| Formula | Functional | Remark | Result |
|---|---|---|---|
| amorphous Ge16Sb16Se68 | r2SCAN+rVV10 | a learned potential made the glass | harmonic vibrational heat capacity per unit mass at 100 K 0.208 J g⁻¹ K⁻¹; harmonic vibrational heat capacity per unit mass at 150 K 0.246 J g⁻¹ K⁻¹; harmonic vibrational heat capacity per unit mass at 200 K 0.264 J g⁻¹ K⁻¹; harmonic vibrational heat capacity per unit mass at 250 K 0.274 J g⁻¹ K⁻¹; harmonic vibrational heat capacity per unit mass at 300 K 0.280 J g⁻¹ K⁻¹; harmonic vibrational heat capacity per unit mass at 400 K 0.286 J g⁻¹ K⁻¹ |
| amorphous Si82P18 oxide | r2SCAN+rVV10 | a learned potential made the glass | harmonic vibrational heat capacity per unit mass at 500 K 0.965 J g⁻¹ K⁻¹; harmonic vibrational heat capacity per unit mass at 600 K 1.03 J g⁻¹ K⁻¹ |
| amorphous aluminum magnesium silicon boron oxide (Al0.54Mg0.24Si0.17B0.05O1.465) | r2SCAN+rVV10 | a learned potential made the glass | harmonic vibrational heat capacity per unit mass at 500 K 1.03 J g⁻¹ K⁻¹; harmonic vibrational heat capacity per unit mass at 600 K 1.09 J g⁻¹ K⁻¹ |
| a-Se-Ga-Si-Ge (28 at.% Ga, 20 at.% Si and 8 at.% Ge, balance Se) | r2SCAN+rVV10 | a learned potential made the glass | harmonic vibrational heat capacity per unit mass at 500 K 0.368 J g⁻¹ K⁻¹; harmonic vibrational heat capacity per unit mass at 600 K 0.371 J g⁻¹ K⁻¹ |
| amorphous Ti72Nb28 oxide | r2SCAN+rVV10 | a learned potential made the glass | harmonic vibrational heat capacity per unit mass at 100 K 0.225 J g⁻¹ K⁻¹; harmonic vibrational heat capacity per unit mass at 150 K 0.358 J g⁻¹ K⁻¹; harmonic vibrational heat capacity per unit mass at 200 K 0.464 J g⁻¹ K⁻¹; harmonic vibrational heat capacity per unit mass at 250 K 0.544 J g⁻¹ K⁻¹; harmonic vibrational heat capacity per unit mass at 300 K 0.603 J g⁻¹ K⁻¹; harmonic vibrational heat capacity per unit mass at 400 K 0.681 J g⁻¹ K⁻¹ |
| a-IZO (In:Zn = 59:41) | r2SCAN+rVV10 | a learned potential made the glass | harmonic vibrational heat capacity per unit mass at 500 K 0.455 J g⁻¹ K⁻¹; harmonic vibrational heat capacity per unit mass at 600 K 0.467 J g⁻¹ K⁻¹ |
| W-Y metallic glass (31 at.% Y, balance W) | DFT-r2SCAN | a learned potential made the glass | harmonic vibrational heat capacity per unit mass at 100 K 0.122 J g⁻¹ K⁻¹; harmonic vibrational heat capacity per unit mass at 150 K 0.141 J g⁻¹ K⁻¹; harmonic vibrational heat capacity per unit mass at 200 K 0.150 J g⁻¹ K⁻¹; harmonic vibrational heat capacity per unit mass at 250 K 0.154 J g⁻¹ K⁻¹; harmonic vibrational heat capacity per unit mass at 300 K 0.156 J g⁻¹ K⁻¹; harmonic vibrational heat capacity per unit mass at 400 K 0.158 J g⁻¹ K⁻¹ |
| a-Si0.152C0.674N0.174:H (8 at.% H, density 2.370 g/cm³) | r2SCAN+rVV10 | a learned potential made the glass | harmonic vibrational heat capacity per unit mass at 500 K 1.19 J g⁻¹ K⁻¹; harmonic vibrational heat capacity per unit mass at 600 K 1.31 J g⁻¹ K⁻¹ |
| amorphous Fe67Ta20Co13 | DFT-r2SCAN | a learned potential made the glass; some cells are partly ordered | harmonic vibrational heat capacity per unit mass at 100 K 0.179 J g⁻¹ K⁻¹; harmonic vibrational heat capacity per unit mass at 150 K 0.235 J g⁻¹ K⁻¹; harmonic vibrational heat capacity per unit mass at 200 K 0.263 J g⁻¹ K⁻¹; harmonic vibrational heat capacity per unit mass at 250 K 0.278 J g⁻¹ K⁻¹; harmonic vibrational heat capacity per unit mass at 300 K 0.287 J g⁻¹ K⁻¹; harmonic vibrational heat capacity per unit mass at 400 K 0.296 J g⁻¹ K⁻¹ |
| a-Te-As-Sb-Se (24 at.% As, 24 at.% Sb and 23 at.% Se, balance Te) | r2SCAN+rVV10 | a learned potential made the glass | harmonic vibrational heat capacity per unit mass at 500 K 0.241 J g⁻¹ K⁻¹; harmonic vibrational heat capacity per unit mass at 600 K 0.242 J g⁻¹ K⁻¹ |
| a-Si29Al11.3O29.3N30.5 | r2SCAN+rVV10 | a learned potential made the glass | harmonic vibrational heat capacity per unit mass at 100 K 0.197 J g⁻¹ K⁻¹; harmonic vibrational heat capacity per unit mass at 150 K 0.355 J g⁻¹ K⁻¹; harmonic vibrational heat capacity per unit mass at 200 K 0.497 J g⁻¹ K⁻¹; harmonic vibrational heat capacity per unit mass at 250 K 0.620 J g⁻¹ K⁻¹; harmonic vibrational heat capacity per unit mass at 300 K 0.722 J g⁻¹ K⁻¹; harmonic vibrational heat capacity per unit mass at 400 K 0.873 J g⁻¹ K⁻¹ |
| amorphous Nb40Hf30La20Ti10 oxide | r2SCAN+rVV10 | a learned potential made the glass | harmonic vibrational heat capacity per unit mass at 500 K 0.438 J g⁻¹ K⁻¹; harmonic vibrational heat capacity per unit mass at 600 K 0.453 J g⁻¹ K⁻¹ |
| amorphous Al40Zn34In26 oxide | r2SCAN+rVV10 | a learned potential made the glass | harmonic vibrational heat capacity per unit mass at 100 K 0.208 J g⁻¹ K⁻¹; harmonic vibrational heat capacity per unit mass at 150 K 0.311 J g⁻¹ K⁻¹; harmonic vibrational heat capacity per unit mass at 200 K 0.395 J g⁻¹ K⁻¹; harmonic vibrational heat capacity per unit mass at 250 K 0.459 J g⁻¹ K⁻¹; harmonic vibrational heat capacity per unit mass at 300 K 0.507 J g⁻¹ K⁻¹; harmonic vibrational heat capacity per unit mass at 400 K 0.571 J g⁻¹ K⁻¹ |
| a-Si25.4B11.4O53.7N9.5 | r2SCAN+rVV10 | a learned potential made the glass; the cells have voids | harmonic vibrational heat capacity per unit mass at 500 K 1.03 J g⁻¹ K⁻¹; harmonic vibrational heat capacity per unit mass at 600 K 1.11 J g⁻¹ K⁻¹ |
| amorphous silicon magnesium oxide (Si0.6Mg0.4O1.6) | r2SCAN+rVV10 | a learned potential made the glass | harmonic vibrational heat capacity per unit mass at 500 K 1.01 J g⁻¹ K⁻¹; harmonic vibrational heat capacity per unit mass at 600 K 1.07 J g⁻¹ K⁻¹ |
| amorphous Zr75Al15Ta10 oxide | r2SCAN+rVV10 | a learned potential made the glass | harmonic vibrational heat capacity per unit mass at 500 K 0.537 J g⁻¹ K⁻¹; harmonic vibrational heat capacity per unit mass at 600 K 0.557 J g⁻¹ K⁻¹ |